PBEsol gives S on the Cl site in YbH2O2Cl [P21/m] (1 in 4) (remark: doubtful: the cell may not be fully relaxed) a substitutional energy of 2.62 eV.

PBEsol gives Si on the Al site in In2AlPSb2 [I-4m2] (1 in 5) (remark: doubtful) a substitutional energy of 1.05 eV.

PBEsol gives Cd on the W site in huanzalaite (magnesium tungstate) (1 in 4) a substitutional energy of 12.34 eV.

HSE06 predicts that Ga on the Zn site in Pt9CuZn2 [P4/mmm] (1 in 8) has a substitutional energy of -0.43 eV.